Calculated properties

With GGA-PBE, we obtain for cristobalite-type BAsO4 (space group I-4) an E_form of -1.67 eV atom⁻¹.

With PET-OMat-S (machine-learned potential), we obtain for Mo2CrN3 (space group R32, no. 155) an E_form of -0.49 eV atom⁻¹.

Calculations on a two-dimensional structure of GeBi2Te4 (space group R3m, no. 160) (number of layers: 1) with LDA yield an E_form of -0.10 eV atom⁻¹.

With GGA-PBE, we obtain for Zr3MoN4 (space group P-6m2, no. 187) a lattice parameter a of 3.108 Å, a length of lattice vector c of 11.05 Å, a ρ of 7.646 g cm⁻³, an average nearest-neighbor distance of 2.239 Å and a minimum interatomic distance of 2.203 Å.

Calculations on TiPtSi2 (space group Pmn2_1, no. 31) with GGA-PBE yield a DOS near EF (about ±0.2 eV) of 0.353 states/eV per atom.

With optB88-vdW, we obtain for a two-dimensional structure of ZrAsBr (space group P3m1, no. 156) (number of layers: 1) (remark: doubtful) an electron affinity of 3.82 eV.

With r2SCAN+D3(BJ), we obtain for a two-dimensional structure of Bi4Sb2Te9 (space group C2/m, no. 12) (2-layer-thick film) an average nearest-neighbor distance of 3.052 Å, a height difference Δz between the highest and lowest atoms of 18.00 Å and an average interlayer spacing of 10.46 Å.

Calculations on Ba3In2Sb4 (space group C2/m) with GGA-PBE yield an E_form of -0.73 eV atom⁻¹.

With GGA-PBE, we obtain for the (010) surface of Nb2AsP (space group Imm2) (8.5 Å film) a DOS near EF (about ±0.2 eV) of 0.714 states/eV per atom.

With vdW-DF, we obtain for Sb substituting for Se (site 2 of 2) in NaPt2Se3 (space group P63mc) (1 in 12) (remark: doubtful: it includes the strain energy of another functional's geometry) a substitution energy E_sub of 1.08 eV.

With optB86b-vdW, we obtain for PdCuGe4 (space group R-3m, no. 166) (remark: doubtful: it includes the strain energy of another functional's geometry) an E_form of -0.07 eV atom⁻¹.

With GGA-PBE, we obtain for the (11-20) face of AlVC2 (space group R3m, no. 160) (9.8 Å thin film) (remark: doubtful: it includes the strain energy of another functional's geometry) a specific surface energy of 2.00 J m-2.

With GGA-PBEsol, we obtain for the (100) face of Si2CGe (space group Pmn2_1, no. 31) (10.1 Å thin film) an electron affinity of 4.63 eV.

With GGA-PBE, we obtain for the (010) surface of Al2GeSiO7 (space group Cm) (7.9 Å film) a VBM depth below vacuum of 7.31 eV.

Calculations on a two-dimensional structure of matlockite-type calcium hydride bromide (2-layer-thick film) with r2SCAN+D3(BJ) yield a calculated bandgap of 4.68 eV.

With GGA-PBE, we obtain for Ge2BiSbTeSe4 (space group Cm, no. 8) (remark: doubtful: the cell and its end members may not have kept one structure) a ΔE_mix vs. Cm Ge2BiSbTe5 and Cm Ge2BiSbSe5 of 7.504 meV per atom.